DFT results

DFT (LDA) gives Sn3Be4Li8Ge (P-43m) an energy of mixing from Li2BeSn and Li2BeGe in the F-43m structure of 6.908 meV/atom.